Computed values

* O vacancy near the interface of SiO2 on both polar faces of 4H-SiC, 3.1 Å into the amorphous SiO2 from interface 1, the Si face, (0001), of 4H-SiC against SiO2, total charge 0, reaction: Si-Si + H2O → Si-OH + H-Si: HISS (remark: one path at one site in one model; a route with other bond changes is lower; not checked against measurements) transition-state energy, ETS, with the bare neutral site and H2O in the gas phase as the energy zero 3.36 eV